compound, symmetry, system, method, remark, result
clean Mo(110), -, "reaction SiH2(NEt2)2 → SiH(NEt2)2* + H* (SiH2(NEt2)2 = bis(diethylamino)silane), 1.12 nm² of surface per supercell", optB88-vdW//r²SCAN+rVV10, not checked against measurements, reaction energy from the separated reactants to the adsorbed products -3.28 eV
W2NiP3, "C2/m, #12", r2SCAN-optimized geometry with lattice parameters b < c < a, r²SCAN + Boltzmann transport with a constant relaxation time, this method missed its lab check on Hall coefficients for a constant mean free path, directional mean of the ordinary Hall coefficient for ωcτ ≪ 1 at 295 K (RH < 0 for electrons) 0.602 ×10⁻¹⁰ m³/C
amorphous In-Ga-Zn oxide (In:Ga:Zn = 1:2:1), -, "Zn atom (bonded to 4 O at 1.90 to 2.02 Å), defect-free, quenched sample 4", r²SCAN with semicore states, such values missed their lab check; a learned potential made the glass, zinc-67 quadrupolar coupling C_Q 20.0 MHz
Nd-doped tetragonal (P42/nmc) Hf0.5Zr0.5O2 with Nd on 12.5% of cation sites and compensating vacancies on 3.12% of O sites, -, "zero stress, one Hf14Zr14Nd4O62 special quasirandom structure (SQS)", r²SCAN+rVV10, -, effective coordination of O atoms 3.4; mean bond length of oxygen atoms 2.169 Å
α-cristobalite SiO2(101) with 4.9 Si-CH3 per nm², -, "recoil ejection of O from the surface, O bonded to 2 Si atoms of the slab and 2.45 Å lower than the highest atom, initial velocity along the outward normal, 1.63 nm² supercell, T = 0 K", r2SCAN, not checked against measurements, energy cost of removing a neutral oxygen atom with all atomic positions fixed 9.51 eV
isolated Ne⁰–Ga⁰ atom pair, -, "different orbitals for different spins, lowest state found", scalar-relativistic CCSD(T), unlike r2SCAN's, net number of unpaired electrons at 0.25 Å 1
a-HfO2/a-In3GaZn2O8 stack, -, O atom (bonded to 4 Hf at 2.03 to 2.32 Å; 2.5 Å from the defect's centre; 3.3 Å into the amorphous HfO2 from the interface) at an O vacancy (charge 0; 4.4 Å into the amorphous HfO2 from the interface) in a stack, r²SCAN ΔSCF on HSE06 geometries, atoms' shifts narrowly missed their lab check; one small model of the interface, "ΔBE (O 1s, same atom, with defect minus without) 0.06 eV"
low-density amorphous InGaZnO4 (5.53 g/cm³), -, "O atom (bonded to 3 In and 1 Zn at 2.07 to 2.32 Å), quenched sample no. 1, free of defects", LAK on r²SCAN geometries, such values missed their lab check; a learned potential made the glass, electric quadrupole coupling constant C_Q of the O-17 nucleus 2.73 MHz
Cu(111) with adsorbed CH2NH2, -, -, rev-vdW-DF2, -, minimum adsorbate–surface C–Cu distance 2.02 Å; minimum adsorbate–surface N–Cu distance 2.06 Å; intra-adsorbate C–H bond length 1.10 Å; intra-adsorbate C–N bond length 1.49 Å; intra-adsorbate N–H bond length 1.02 Å
reaction IrCl(CO)3(g) + Al(CH3)3(g) + 1/2 H2(g) → Ir(s) + Al(CH3)2Cl(g) + 3 CO(g) + CH4(g), -, -, optB88-vdW//rev-vdW-DF2, "this method missed its lab check, putting depositions too far uphill", "reaction energy without zero-point or thermal corrections 0.08 eV; free energy of reaction, ΔGr, at 200 °C and a partial pressure of 1 bar for each gas -1.54 eV; free energy of reaction, ΔGr, at 300 °C and a partial pressure of 1 bar for each gas -1.87 eV; free energy of reaction, ΔGr, at 400 °C and a partial pressure of 1 bar for each gas -2.18 eV"
perovskite CaTiO3 with 1 Sc for Ti and 1 Nb for Ti in 8 formula units, -, "lowest arrangement found, stress-free, space group P1", r²SCAN+rVV10, not checked against measurements, Ti-site ECoN 5.9; largest Ti displacement magnitude u_max from ideal positions 0.09 Å; avg. bond distance for Nb 1.975 Å; minimum bond length around Nb 1.938 Å; Nb-site ECoN 6; largest Nb displacement magnitude u_max from ideal positions 0.02 Å
[Co(C4H13N3)(H2O)3]²⁺(aq), -, "octahedral, quartet, ligand bound by 3 amine N; ligand, in any protonation state: diethylenetriamine", ωB97M-V/SMD//B3LYP-D4 with no outer waters, -, IAO net charge q(Co) 1.37 e; intrinsic atomic orbital charge on the diethylenetriamine ligand 0.39 e; ⟨q_IAO⟩ of the H₂O ligands 0.08 e; maximum hydrogen IAO charge 0.434 e; Co atomic spin density 2.76
the gas-phase dissociative ionization e⁻ + FeCp(SiH3)(CO)2 → FeCp(CO)2⁺ + SiH3 + 2 e⁻, -, -, r²SCAN-D4//ωB97X-D3(BJ), not checked against measurements; the double hybrid and the other functionals disagree, thermochemical threshold at 0 K 9.92 eV
CuI* → Cu* + I* on Al-terminated θ-CuAl2(001), -, -, harmonic transition-state theory on rev-vdW-DF2, this method missed its lab check on barriers; the saddle has no imaginary mode on a rigid slab; the surface itself rearranges, base-10 logarithm of the forward reaction rate constant in s⁻¹ at 200 °C 8.7; base-10 logarithm of the forward reaction rate constant in s⁻¹ at 300 °C 9.3; base-10 logarithm of the forward reaction rate constant in s⁻¹ at 400 °C 9.7; log10 of the reactive uptake coefficient per gas-surface collision at T = 300 °C 0.0
amorphous In-Ga-Zn oxide (In:Ga:Zn = 2:2:1), -, "O atom (bonded to 1 In and 2 Ga at 1.82 to 2.14 Å), defect-free, quenched sample 5", LAK on r²SCAN geometries, "such values missed their lab check; a learned potential made the glass; the sign means little, as η is near 1", electric quadrupole coupling constant C_Q of the O-17 nucleus -4.46 MHz
Zr3P, "P4_2/n, #86", -, rev-vdW-DF2, -, volume 19 A^3/atom